Calculated properties

Within rev-vdW-DF2, the C adatom on the mixed Al/Sc-terminated Al3Sc(111) surface (C at its most stable site, 1.1 atoms/nm²) is found to have a closest carbon–scandium contact distance of 2.43 Å.